DFT results

r2SCAN meta-GGA run on AgFeNbO4 in P4122 finished: net magnetic moment μ = 0.00 μB/atom
SCAN run on CrHf5N6 in P4/mmm, tetragonal finished: net magnetic moment μ = 0.22 μB/atom
PBE+U run on AuGd2P2As in Pnma, orthorhombic finished: net magnetic moment μ = 0.00 μB/atom
GGA-PBE run on ilmenite-type manganese metagermanate in R-3, rhombohedral, +2% uniaxial strain along [0001], other dimensions held finished: net magnetic moment μ = 0.00 μB/atom
DFT-LDA run on gadolinium oxide bromide (GdOBr) in P4/nmm, tetragonal, -3% biaxial strain in the (001) plane finished: net magnetic moment μ = 2.33 μB/atom
PBE+U run on CoK2CsF5 in P4/mbm, tetragonal finished: net magnetic moment μ = 0.33 μB/atom
WC run on cobalt metal (Co) in Fm-3m, cubic finished: net magnetic moment μ = 1.61 μB/atom; vs measured: saturation moment per atom = 1.7 μB (close-packed cubic)
r2SCAN meta-GGA run on Al8Fe4Th in I4/mmm, tetragonal, +1.5% uniaxial strain along [110] finished: net magnetic moment μ = 0.52 μB/atom
PBE+U run on LiBiVO4 in Imma finished: net magnetic moment μ = 0.00 μB/atom
r2SCAN+rVV10 run on VWHf2O8 in Cmmm, orthorhombic finished: net magnetic moment μ = 0.25 μB/atom
GGA-PBE run on SbTiO3 in P4mm, tetragonal finished: net magnetic moment μ = 0.16 μB/atom
DFT-LDA run on Fe2Mn in P-3m1, trigonal finished: net magnetic moment μ = 1.61 μB/atom